DFT results

* Mn at the Σ5 (210)[001] symmetric tilt grain boundary in fcc Ir, one solute atom per 0.83 nm²: r2SCAN (remark: not checked against measurements; the fracture surfaces are metastable) FS segregation energy with the solute in its most stable site on either fracture surface, substitutional site in bulk Ir as zero (negative = bound) -0.98 eV